Simulation summary

r2SCAN+rVV10 gives HNMe2 adsorbed on α-cristobalite SiO2(101) with 4.9 single silanols per nm² (coverage 0.61 per nm², intact) a shortest O-H···N hydrogen bond length, from surface H to acceptor N of 1.49 Å and a largest change in carbon-nitrogen bond length on adsorption of 0.012 Å.